Simulation summary

## orthorhombic Ge2HfNiSi2 (F222, No. 22)
GGA-PBE results
a: 5.024 angstrom
b: 8.165 angstrom
cell parameter along the c axis: 9.193 angstrom
mass per unit volume: 7.726 g/cm^3
average nearest-neighbor distance: 2.685 angstrom
distance from germanium to the closest atom in its first coordination shell: 2.700 angstrom